Compound & Symmetry & Case & Functional & Remark & Result \\
\hline
a-InGaO (In:Ga = 1:1) & - & O atom (neighbours Ga at 1.82 Å (which has 4 O), In at 2.03 Å (6 O), In at 2.16 Å (6 O)), quenched sample no. 4, free of defects & DFT (r2SCAN) & not checked against measurements; a learned potential made the glass & initial-state O 1s core-level binding energy shift relative to the O average in the defect-free film -0.16 eV \\
a-InGaZnO (In:Ga:Zn = 1:2:1) & - & Ga atom (bonded to 4 O; 2.28 Å from the defect) at interstitial H (charge -1; as a hydroxyl; nearest metals Ga at 2.3 Å, In at 2.5 Å, Ga at 2.6 Å, In at 2.8 Å and Ga at 2.9 Å) & HSE06 on r2SCAN geometries & such values missed their lab check; a learned potential made the glass; it may ionize in a larger cell; metals trap two of the electrons, and in HSE06 such forms are almost never as stable as charge +1; includes a lasting rearrangement of the glass & ⁷¹Ga quadrupolar coupling constant C_Q -22.8 MHz \\
polar orthorhombic (Pca21) HfO2 with Al on 18.8% of the cation sites and compensating vacancies on 4.69% of the O sites & - & stress-free, one quasi-random Hf26Al6O61 cell & DFT-LDA & not checked against measurements; the polar phase is strongly distorted & unit-cell dimension a 5.135 angstrom; b 4.918 angstrom; c-axis length 4.969 angstrom \\
180° wall with an (010) wall plane in the polar o-phase (Pca2_1) of HfO$_2$ & - & with the tetragonal pattern reversed and the polar layers in register, which is locally Pbca & r2SCAN+rVV10 & - & average hafnium bond length within a domain 2.143 angstrom; mean bond length of Hf at the wall 2.142 angstrom; avg. Hf bond length, DW migration TS 2.180 angstrom \\
product complex of the gas-phase ligand exchange Ir(acac)(CO)2 + AlH(CH3)2 → IrH(CO)2 + Al(acac)(CH3)2 & - & singlet; acac: acetylacetonate & r2SCAN-D4//ωB97X-D3(BJ) & not checked against measurements & enthalpy minus the summed enthalpies of the isolated reactants, all at 298 K -187.0 kJ mol⁻¹ \\
P42/nmc-phase ZrO$_2$ with 6.25% Si on the cation sublattice, dopants filling neighbouring cation planes one by one, the planes normal to the c axis of the polar phase & - & σ = 0, Zr$_{30}$Si$_2$O$_{64}$ supercell & DFT (PBEsol) & not checked against measurements & shortest lattice parameter of the pseudocubic cell 5.047 angstrom; length of the middle pseudocubic axis 5.062 angstrom; length of the longest pseudocubic cell edge 5.159 angstrom \\
amorphous InGaZnO4 & - & Zn atom (bonded to 4 O; 2.78 Å from the defect) at an O vacancy holding one H (charge +1; as H on metal; the missing O was bonded to 1 Ga and 2 Zn; nearest metals Zn at 1.9 Å, Zn at 2.1 Å, Ga at 2.1 Å, Zn at 2.8 Å and In at 3.3 Å) & DFT (r2SCAN) & not checked against measurements; a learned potential made the glass; includes a lasting rearrangement of the glass; without the cell's charged background, about 0.2 eV higher per unit of positive charge; with the core hole its sign may differ & initial-state Zn 1s core-level binding energy shift relative to the Zn average in the defect-free film 0.18 eV; initial-state Zn 1s core-level shift (CLS) from the same atom's binding energy in the pristine structure 0.25 eV \\
Cu(111) (clean surface) & - & reaction Hf(NMe2)4 → C8H23HfN4* + H* (by C-H scission; Hf(NMe2)4 = tetrakis(dimethylamido)hafnium) at a full inhibitor layer of 1,3-dimethylimidazol-2-ylidene (bound by IMe → C5H7N2* + ½ H2; 3.4 per nm²), supercell area 1.48 nm², p$_{gas}$ = 10 Pa & transition-state theory on r2SCAN+rVV10 & not checked against measurements; its electronic state is in doubt; the inhibitors move aside, over an unknown barrier; with estimated vibrations & Arrhenius activation energy E$_a$ with the adsorbed state as initial state, T = 250 °C 1.80 eV; log10 of the prefactor of the reaction from the adsorbed state in s⁻¹ at 250 °C 9.9; lg(k/s⁻¹) for the reaction starting from the adsorbed state, 250 °C -7.4; base-10 logarithm of the reactive sticking coefficient, 250 °C -20.2 \\
a-InGaO (In:Ga = 1:5) & - & Ga atom (bonded to 5 O; 3.88 Å from the defect) at an O vacancy holding one H (charge +1; as H on metal; the missing O was bonded to 3 Ga; nearest metals Ga at 2.0 Å, Ga at 2.2 Å, Ga at 2.7 Å, Ga at 3.0 Å and Ga at 3.3 Å) & HSE06 on r2SCAN geometries & such values missed their lab check; a learned potential made the glass; includes a lasting rearrangement of the glass & ⁷¹Ga quadrupolar coupling constant C_Q 17.9 MHz \\
4-layer stack of InSe in AbbA CaaC AbbA BaaB stacking & - & stacking notation starts at the bottom, capitals mark anions & r2SCAN+rVV10 & not checked against measurements & change in average atomic-site electrostatic potential from layer 1 to layer 2 (numbered from the bottom up) 16.1 mV; interlayer electron transfer from layer 1 up to layer 2 -0.45 ×10¹² cm⁻²; change in average atomic-site electrostatic potential from layer 2 to layer 3 (numbered from the bottom up) -2.4 mV; interlayer electron transfer from layer 2 up to layer 3 0.35 ×10¹² cm⁻²; change in average atomic-site electrostatic potential from layer 3 to layer 4 (numbered from the bottom up) -13.6 mV; interlayer electron transfer from layer 3 up to layer 4 0.10 ×10¹² cm⁻² \\
amorphous In-Ga oxide (In:Ga = 1:2) & - & O atom (bonded to 2 In and 1 Ga; 3.94 Å from the defect) at interstitial H (charge -1; as H on metal; nearest metals In at 1.8 Å, Ga at 2.1 Å, Ga at 3.1 Å, Ga at 3.4 Å and Ga at 3.7 Å) & HSE06 on r2SCAN geometries & such values missed their lab check; a learned potential made the glass; usually not the lowest form at this charge & oxygen-17 quadrupolar coupling C_Q 5.91 MHz \\
beta-silicon nitride & P6$_3$/m, No. 176 & Fe$_{Si}$, charge state -2, 4 unpaired electrons, free-carrier scattering neglected, defect concentration 1 × 10²⁰ cm⁻³ & PBEsol (partly with r2SCAN force constants) + T-matrix and Boltzmann transport & the same calculation in r2SCAN missed its lab check on dopants that give free carriers; the defect's scattering is probably a little low; leaves out scattering by the defect's spin or reorientation; may not be converged in the phonon mesh; this method makes the pure crystal's conductivity far too high; sensitive to a small gap between the defect's levels & 300 K lattice thermal conductivity k$_{⊥c}$ 46.8 W/m-K; phonon thermal conductivity parallel to the c-axis at T = 300 K 81.8 W/m-K \\
α-Al2O3 & R-3c & Ge on Al's site next to a vacancy of O, charge 0, spin 1/2, about C1 symmetry, nucleus: O with 4 Al at 1.86 to 1.99 Å, 3.82 Å from the atom with the most spin & r2SCAN on HSE06 geometries & - & ¹⁷O quadrupole coupling constant 2.32 MHz; site spin magnetisation (Voronoi-cell integration) 0.036 electrons \\
Pb single atom on defective free-standing 1H-MoSe$_2$ monolayer with a seven-atom vacancy (1 Mo + its 6 Se neighbours) & - & at its adsorption site & r2SCAN+rVV10 & this method missed its lab check & distance from the sheet's mid-plane 0.00 angstrom \\
a-InGaZnO (In:Ga:Zn = 2:1:3) & - & O atom (bonded to 1 In and 3 Zn; 3.94 Å from the defect) at interstitial H (charge +1; as a hydroxyl; nearest metals Zn at 2.3 Å, In at 2.3 Å, Zn at 2.4 Å, Ga at 2.7 Å and Zn at 3.0 Å) & DFT (r2SCAN) & such values missed their lab check; a learned potential made the glass & oxygen-17 quadrupolar coupling C_Q -3.03 MHz; EFG tensor asymmetry 0.65 \\
gaseous Ta(NEt2) & - & name: (diethylamido)tantalum & B2GP-PLYP-D3(BJ)//ωB97X-D3(BJ) & not checked against measurements; spin-contaminated; not a one-electron transition, so may not be a spectrum's first strong band & VIE 6.44 eV \\
Ni$_3$Sn & P6$_3$/mmc, No. 194 & grain-boundary-free, perfectly rough surfaces (p = 0), orientationally averaged & r2SCAN+SOC + a Boltzmann size-effect model & not checked against measurements; its bulk resistivity comes from a calculation that missed its lab check & ρ$_{film}$ (5 nm, 295 K) 30.3 μΩ cm; ρ$_{film}$ (10 nm, 295 K) 22.6 μΩ cm; ρ$_{film}$ (20 nm, 295 K) 18.3 μΩ cm; ρ$_{film}$ (50 nm, 295 K) 15.7 μΩ cm \\
organosilica glass (SiCOH) with Si:CH3 = 3:1 (model composition Si$_{30}$C$_{10}$O$_{55}$H$_{30}$) & - & one Kr atom, lowest-energy interstitial site of one cell, centre 2.65 Å from the nearest pristine host atom, shortest contact with the host Kr···H 2.87 Å, static configuration & r2SCAN+rVV10 & the glass is a bond-switching model & net Bader charge of the krypton atom 0.01 e; max. atomic displ. (host atoms) 0.28 angstrom; strain energy stored in the glass 0.01 eV \\
pristine NiAl(110) & - & surface Al atom (bonded to 6 Ni and 2 Al, and to O of the adsorbate; 0.2 Å above the adsorbate-free surface's top heavy atom) beside intact adsorbed MeOH, at a coverage of 1.08/nm² & RPBE ΔSCF on r2SCAN+rVV10 geometries & its lab check passed, but had no case like this & Al 2p3/2 core-level shift with respect to the substrate line 0.41 eV \\
Si(111):H with one H on every atop site & - & band of the scissor of CH2 bonded to C and N (mixed with the antisymmetric deformation of CH3 bonded to C; 2 modes per cell) at the reacting site after the step Si-H* + Hf(NEtMe)4 → Si-Hf(NEtMe)3* + HNEtMe, 1.2 nm² surface cell & r2SCAN+rVV10 & the product may have lower forms & contribution of the assigned motion to the band 44 % \\
Al (aluminum) & Fm$\bar{3}$m, No. 225 & B trapped at a vacancy, B adjacent to 5 Al & DFT (r2SCAN) & - & B Bader charge -3.13 e; Bader atomic volume of boron 23.4 Å3 \\
Σ43 (556)[1-10] symmetric tilt grain boundary in bcc Nb & - & - & r2SCAN + Landauer transport & this method missed its lab check; a lower structure may exist; may not be converged & specific resistance 0.472 fΩ m²; mean reflection coefficient for electrons 47.0 %; Landauer conductance per unit area 0.9942 ×10¹⁵ S/m² \\
HCHO* on Ni(111) & - & - & rev-vdW-DF2 & this method missed its lab check & surface binding energy of the adsorbate, E$_b$ (negative if bound) -1.02 eV; E$_{form}$ (ref. CH$_4$(g), H$_2$O(g), H$_2$(g)) 1.32 eV \\
amorphous In-Ga-Zn oxide (In:Ga:Zn = 1:4:1) & - & O atom (bonded to 2 In and 1 Ga; 2.66 Å from the defect) at an O vacancy (charge +2; the missing O was bonded to 1 In and 2 Ga; nearest metals In at 2.2 Å, Ga at 2.7 Å, Ga at 2.8 Å, In at 3.3 Å and Ga at 3.5 Å) & HSE06 on r2SCAN geometries & such values missed their lab check; a learned potential made the glass & oxygen-17 quadrupolar coupling C_Q 4.60 MHz \\
SiO$_2$(101) (α-cristobalite) with 4.9 F nm⁻² & - & reaction Si* + F* + iPrOH(g) → Si(OiPr)* + HF(g) at a top Si atom (originally bonded to 3 O and 1 F), 1.63 nm² supercell & rev-vdW-DF2//r2SCAN+rVV10 & not checked against measurements & energy of reaction for ligand uptake 0.16 eV \\
reaction Al(CH3CH(CH2)CH3)2(N(CH3)2)* → Al(CH3CH(CH2)CH3)2* + N(CH3)2* on Al-terminated γ-TiAl(110) & - & - & harmonic transition-state theory on optB88-vdW//rev-vdW-DF2 & the same calculation in rev-vdW-DF2 missed its lab check on barriers & log10 k$_f$(200 °C) in s⁻¹ 6.6; log10 k$_f$(300 °C) in s⁻¹ 7.8; log10 k$_f$(400 °C) in s⁻¹ 8.6; log₁₀(k_−1/s⁻¹), reverse step, per site with θ = 1 for each reacting adsorbate, T = 300 °C 7.6; reactive sticking coefficient at 300 °C (log10) 0.0 \\
CuAl$_2$ (copper dialuminide) & I4/mcm, No. 140 & free-standing 1.84 nm thick (110) film, 17-layer slab, Al-terminated on both sides, outermost Al–Al interlayer spacing 1.35 Å before relaxation, ordered H adlayer on the top surface at 4.9 atoms/nm², transport along [1$\bar{1}$$\bar{1}$] at 300 K & PBEsol on rescaled r2SCAN geometries & not checked against measurements & width-normalised ballistic conductance for a chemical potential shift of -0.2 eV 16.9 G₀/nm; width-normalised ballistic conductance for a chemical potential shift of -0.1 eV 16.4 G₀/nm; width-normalised ballistic conductance for a chemical potential shift of +0.1 eV 16.1 G₀/nm; width-normalised ballistic conductance for a chemical potential shift of +0.2 eV 15.3 G₀/nm \\
a-InGaZnO (In:Ga:Zn = 3:1:1) & - & In atom (bonded to 5 O; 3.30 Å from the defect) at interstitial H (charge -1; as H on metal; nearest metals Zn at 1.7 Å, In at 1.9 Å, Zn at 2.3 Å, In at 2.7 Å and In at 3.3 Å) & HSE06 on r2SCAN geometries & such values missed their lab check, which had only other elements; a learned potential made the glass; usually not the lowest form at this charge; includes a lasting rearrangement of the glass & C_Q(¹¹⁵In) -242 MHz \\
C$_{96}$H$_{54}$ model of a-C:H at 36 at% H & - & one NO molecule & rev-vdW-DF2 on r2SCAN+rVV10 geometries & not checked against measurements; the glass is a bond-switching model; the search can miss sites where the gas takes an electron or reacts & median lowest-site insertion energy E$_{ins}$ (5 cells, free-gas reference, negative = bound) -0.37 eV \\
gas-phase dissociative ionization e⁻ + SiCl3(Me-amd) → SiCl3 + Me-amd⁺ (rearranged) + 2 e⁻ & - & Me-amd: N,N'-dimethylacetamidinato & B2GP-PLYP-D3(BJ)//ωB97X-D3(BJ) & not checked against measurements & 0 K thermochemical threshold energy 12.54 eV \\
a-InGaZnO (In:Ga:Zn = 10:1:1) & - & 11 non-hydroxyl O atoms (those within 4 Å of the defect) at interstitial H (charge -1; as a hydroxyl; nearest metals In at 2.6 Å, In at 2.6 Å, In at 2.8 Å, In at 2.9 Å and In at 3.0 Å) & DFT (r2SCAN) & not checked against measurements; a learned potential made the glass; it may ionize in a larger cell; metals trap two of the electrons, and in HSE06 such forms are almost never as stable as charge +1; includes a lasting rearrangement of the glass; without the cell's charged background, about 0.2 eV higher per unit of positive charge & average O 1s XPS binding-energy shift (initial-state approximation, referenced to the same atoms without the defect) -0.07 eV \\
0.5 ML O(3-fold hollow)/Mo(110)-(2×1) & - & Ru atom (in C8H10O2Ru; bonded to 6 C, and to O and 2 Mo of the surface) of reacted tricarbonyl(2,3-dimethylbutadiene)ruthenium (split into C8H10O2Ru (on Mo and O) and CO (on Mo)), at a coverage of 0.89/nm² & RPBE ΔSCF on r2SCAN+rVV10 geometries & its lab check passed, but had no case like this; its calibration, in a metal, may not carry over; other products may be lower; less sure for a transition metal in a compound & binding energy of the Ru 3d5/2 photoemission line (zero at the Fermi level, calibrated using one measured line) 280.59 eV \\